* ZrN, (10-10) film, about 8 Å thick, with Nb for the outermost Zr: PBEsol mean distance to the nearest neighbour 2.190 Å, height between the outermost atoms 6.651 Å, distance from a replaced site to the nearest atom of the rest of the film 2.132 Å
* Nb2V2CN3(010) surface (space group Cm), 6.1 Å thin film: PBE mean distance to the nearest neighbour 1.973 Å, distance between the film's outermost nuclei 4.763 Å, shortest distance between two atoms 1.895 Å
* CdZnNF (space group P3m1), (11-20) surface, 8.5 Å film: PBEsol mean distance to the nearest neighbour 2.039 Å, distance between the film's outermost nuclei 7.114 Å, shortest distance between two atoms 1.874 Å
* Ga2AlSb3(010) surface (space group Imm2), 13.0 Å thin film: PBEsol mean distance to the nearest neighbour 2.640 Å, distance between the film's outermost nuclei 11.40 Å, shortest distance between two atoms 2.624 Å
* AlN, (110) film, about 11 Å thick, with In for the outermost Al: PBEsol mean distance to the nearest neighbour 1.908 Å, height between the outermost atoms 9.703 Å, distance from a replaced site to the nearest atom of the rest of the film 2.053 Å
* AuAl (space group P21/m), (010) surface, 5.2 Å film: PBE mean distance to the nearest neighbour 2.552 Å, distance between the film's outermost nuclei 3.312 Å, shortest distance between two atoms 2.532 Å
* δ-WC(11-20) surface, 4.4 Å thin film: PBE mean distance to the nearest neighbour 2.093 Å, distance between the film's outermost nuclei 2.712 Å, shortest distance between two atoms 2.053 Å
* GeSiO4(110) surface (space group C222_1), 5.1 Å thin film: PBE mean distance to the nearest neighbour 1.679 Å, distance between the film's outermost nuclei 2.413 Å, shortest distance between two atoms 1.644 Å
* NaY2ScS4 (space group C2/m), (010) surface, 3.9 Å film: PBE mean distance to the nearest neighbour 2.593 Å, distance between the film's outermost nuclei 3.397 Å, shortest distance between two atoms 2.503 Å
* MoC(10-10) surface (space group P6_3/mmc), 5.0 Å thin film: PBEsol mean distance to the nearest neighbour 2.091 Å, distance between the film's outermost nuclei 3.692 Å, shortest distance between two atoms 2.078 Å
* sudburyite (PdSb), (11-20) facet, 8.1 Å thin film: LDA mean distance to the nearest neighbour 2.640 Å, distance between the film's outermost nuclei 6.143 Å, shortest distance between two atoms 2.595 Å
* HfThSi2O8(100) surface (space group I-4m2), 3.4 Å thin film: r²SCAN mean distance to the nearest neighbour 1.714 Å, distance between the film's outermost nuclei 2.501 Å, shortest distance between two atoms 1.624 Å
* A-La2O3(11-20) surface, 7.8 Å thin film: PBEsol mean distance to the nearest neighbour 2.291 Å, distance between the film's outermost nuclei 5.951 Å, shortest distance between two atoms 2.213 Å
* HfWO4(100) surface (space group P-1), 10.0 Å thin film: PBE mean distance to the nearest neighbour 2.015 Å, distance between the film's outermost nuclei 9.273 Å, shortest distance between two atoms 1.866 Å
* hcp Zn(10-10) surface, 13.7 Å thin film: PBE mean distance to the nearest neighbour 2.626 Å, distance between the film's outermost nuclei 11.76 Å, shortest distance between two atoms 2.626 Å
* Ga4Se3S (space group Cm), sheet, 4 layers: r2SCAN+D3(BJ) mean distance to the nearest neighbour 2.406 Å, height between the outermost atoms 28.75 Å, mean spacing of the layers 7.987 Å